DFT results

HSE06 hybrid DFT gives interstitial hydrogen in amorphous InGaZnO4 quenched at 270 K/ps (168-atom cell, configuration 6) (remark: a learned potential made the glass; the activation energy is too high, to judge by measurements) a long-range migration barrier from the lowest-energy site, charge state +1 of 1.36 eV.